When tetragonal Bi₃Sc₆Na (#99) is calculated with r²SCAN+rVV10, the density ρ is 6.28 g/cm³, the energy of cohesion is 3.88 eV atom⁻¹ and the density of states at the Fermi level is 0.69 per eV per atom.
We ran r²SCAN on hexagonal GaWTaC (#186) and found that its density ρ is 13.50 g/cm³, its energy relative to competing phases is 129 meV/atom, its energy of cohesion is 6.84 eV atom⁻¹ and its density of states at the Fermi level is 0.42 per eV per atom.
When tetragonal Al₂Cu₂Sr₃O₅S₂ (#139) is calculated with r²SCAN, the density ρ is 5.11 g/cm³, the energy relative to competing phases is 51 meV/atom and the energy of cohesion is 5.37 eV atom⁻¹.
We ran r²SCAN on trigonal ZrGe₂N₄ (#164) and found that its density ρ is 5.66 g/cm³, its energy relative to competing phases is 101 meV/atom and its energy of cohesion is 5.27 eV atom⁻¹.
We ran r²SCAN on hexagonal In₆Ni₆Sc (#191) and found that its density ρ is 8.65 g/cm³, its energy relative to competing phases is 77 meV/atom, its energy of cohesion is 3.79 eV atom⁻¹ and its density of states at the Fermi level is 0.58 per eV per atom.
When tetragonal CdAs₂ (#98) is calculated with r²SCAN+rVV10, the density ρ is 5.83 g/cm³, the energy relative to competing phases is -25 meV/atom and the energy of cohesion is 2.62 eV atom⁻¹. Experimentally, it has a density of 5.8 g/cm³ (tetragonal).
We ran r²SCAN on tetragonal Ga₂Ta₄N (#123) and found that its density ρ is 13.68 g/cm³, its energy relative to competing phases is 243 meV/atom, its energy of cohesion is 6.45 eV atom⁻¹ and its density of states at the Fermi level is 0.63 per eV per atom.
We ran r²SCAN on Co23B6 (Fm-3m) and found that its density ρ is 8.45 g/cm³, its energy relative to competing phases is 34 meV/atom, its energy of cohesion is 5.11 eV atom⁻¹ and its density of states at the Fermi level is 0.78 per eV per atom.
When trigonal Al₂Ti₄O (#164) is calculated with r²SCAN, the density ρ is 4.25 g/cm³, the energy relative to competing phases is 130 meV/atom, the energy of cohesion is 5.11 eV atom⁻¹ and the density of states at the Fermi level is 0.65 per eV per atom.
When tetragonal Ga₃CuY (#107) is calculated with r²SCAN, the density ρ is 6.84 g/cm³, the energy relative to competing phases is -20 meV/atom, the energy of cohesion is 3.85 eV atom⁻¹ and the density of states at the Fermi level is 0.24 per eV per atom.
When Al2CO (Pna21) is calculated with r²SCAN+rVV10, the density ρ is 3.07 g/cm³, the energy relative to competing phases is 88 meV/atom and the energy of cohesion is 5.96 eV atom⁻¹. In experiments on Al2CO (wurtzite, P63mc), the density is 3.09 g/cm³ (X-ray density).
When orthorhombic VTaC (#62) is calculated with r²SCAN, the density ρ is 10.94 g/cm³, the energy relative to competing phases is 45 meV/atom, the energy of cohesion is 7.34 eV atom⁻¹ and the density of states at the Fermi level is 0.28 per eV per atom.
When tetragonal Cu₂Sc₄O (#139) is calculated with r²SCAN, the density ρ is 4.45 g/cm³, the energy relative to competing phases is 140 meV/atom, the energy of cohesion is 4.81 eV atom⁻¹ and the density of states at the Fermi level is 1.00 per eV per atom.
When rhombohedral Nb₂MgN₂ (#166) (without spin polarization) is calculated with vdW-DF-cx, the density ρ is 6.51 g/cm³ and the density of states at the Fermi level is 0.227 per eV per atom.
We ran r²SCAN on trigonal Ta₅Ti₃C₄ (#156) (without spin polarization) and found that its density ρ is 11.18 g/cm³, its energy of cohesion is 7.72 eV atom⁻¹ and its density of states at the Fermi level is 0.59 per eV per atom.
When hexagonal Re₃WZr₂ (#194) is calculated with r²SCAN, the density ρ is 14.47 g/cm³, the energy relative to competing phases is 9 meV/atom, the energy of cohesion is 7.34 eV atom⁻¹ and the density of states at the Fermi level is 0.87 per eV per atom.
We ran r²SCAN on Hf2Si (P6222) and found that its density ρ is 11.45 g/cm³, its energy relative to competing phases is 21 meV/atom, its energy of cohesion is 6.57 eV atom⁻¹ and its density of states at the Fermi level is 0.39 per eV per atom. Measurements on Hf2Si (I4/mcm) find a density of 11.685 g/cm³ (X-ray).
We ran r²SCAN+rVV10 on orthorhombic CuSi₂N₃ (#36) and found that its density ρ is 4.56 g/cm³, its energy relative to competing phases is 123 meV/atom and its energy of cohesion is 5.61 eV atom⁻¹.
When hexagonal Hf₆BSb₂ (#189) is calculated with r²SCAN, the density ρ is 12.41 g/cm³, the energy relative to competing phases is -12 meV/atom, the energy of cohesion is 6.07 eV atom⁻¹ and the density of states at the Fermi level is 0.27 per eV per atom.
We ran r²SCAN on monoclinic Ti₂GaZn₂N₅ (#9) and found that its density ρ is 5.13 g/cm³, its energy relative to competing phases is 23 meV/atom and its energy of cohesion is 4.87 eV atom⁻¹.
When Sr2NF (I41/amd) is calculated with r²SCAN, the density ρ is 4.57 g/cm³, the energy relative to competing phases is 17 meV/atom and the energy of cohesion is 4.36 eV atom⁻¹.
We ran r²SCAN+rVV10 on tetragonal Cd₃Sr₅Sb₃F₇ (#129) and found that its density ρ is 5.63 g/cm³, its energy relative to competing phases is 37 meV/atom and its energy of cohesion is 4.30 eV atom⁻¹.
We ran r²SCAN on WC-type TaC and found that its density ρ is 13.86 g/cm³, its energy of cohesion is 8.05 eV atom⁻¹ and its density of states at the Fermi level is 0.379 per eV per atom. In the lab, TaC (NaCl type, Fm-3m) shows a density of 14.5 g/cm³ (X-ray density) and a cohesive energy of 8.49 eV per atom.
We ran r²SCAN on orthorhombic AlNiTa (#63) and found that its density ρ is 10.66 g/cm³, its energy relative to competing phases is -1 meV/atom, its energy of cohesion is 5.89 eV atom⁻¹ and its density of states at the Fermi level is 0.48 per eV per atom.
When TiTaWGeC2 (P63mc) is calculated with r²SCAN, the density ρ is 11.28 g/cm³, the energy relative to competing phases is 114 meV/atom, the energy of cohesion is 7.11 eV atom⁻¹ and the density of states at the Fermi level is 0.54 per eV per atom.
We ran r²SCAN on tetragonal Al₂Co₁₁La (#121) and found that its density ρ is 7.67 g/cm³, its energy relative to competing phases is 51 meV/atom, its energy of cohesion is 4.62 eV atom⁻¹ and its density of states at the Fermi level is 0.78 per eV per atom.
We ran PBEsol on cubic Co₃V (#221) and found that its density ρ is 9.08 g/cm³, its energy relative to competing phases is 5 meV/atom and its density of states at the Fermi level is 0.76 per eV per atom.
We ran r²SCAN on monoclinic LiKSi₄N₆ (#8) and found that its density ρ is 3.09 g/cm³ and its energy of cohesion is 5.32 eV atom⁻¹.
When HfTi3Fe4Sb4 (P-43m) is calculated with r²SCAN, the density ρ is 7.80 g/cm³, the energy relative to competing phases is 39 meV/atom, the energy of cohesion is 4.45 eV atom⁻¹ and the density of states at the Fermi level is 0.38 per eV per atom.
We ran r²SCAN on Ti3N (R-3m) and found that its density ρ is 4.79 g/cm³, its energy relative to competing phases is 68 meV/atom, its energy of cohesion is 5.74 eV atom⁻¹ and its density of states at the Fermi level is 0.70 per eV per atom.
When orthorhombic SnTi₅N₂ (#65) is calculated with r²SCAN, the density ρ is 5.76 g/cm³, the energy of cohesion is 5.70 eV atom⁻¹ and the density of states at the Fermi level is 0.581 per eV per atom.
When orthorhombic InTa₂TiB₄ (#47) is calculated with r²SCAN, the density ρ is 10.05 g/cm³, the energy relative to competing phases is 223 meV/atom, the energy of cohesion is 6.61 eV atom⁻¹ and the density of states at the Fermi level is 0.37 per eV per atom.